baddeleyite-type HfO$_2$, W–Sr defect pair (W$_\text{Hf}$–Sr$_\text{Hf}$), charge -2, spin 1, about C1 symmetry, nucleus: Hf with 7 O at 1.95 to 2.35 Å, 3.43 Å from the atom with the most spin
functional: HSE
remark: hardly checked against measurements for such a metal; the isotropic part lacks core polarization
A$_{iso}$(¹⁷⁷Hf): 4.50 MHz
axial part (A∥ − A$_{iso}$)/2 of the ¹⁷⁷Hf hyperfine tensor: 0.47 MHz